{"compound": "monoclinic LuWO4", "space_group": "P2/c", "method": "hybrid DFT (HSE06)", "V/N [A^3/atom]": 11.9}